Simulation summary

| Formula | Symmetry | Case | Functional | Remark | Energy relative to the P4/nmm order with 50% unlike pairs [meV/atom] |
|---|---|---|---|---|---|
| tetragonal NbWCr2N2 | #129 | P4/nmm-type order, 0% pairs of dissimilar atoms | PBEsol | doubtful: it includes the strain energy of another functional's geometry | 0.936 |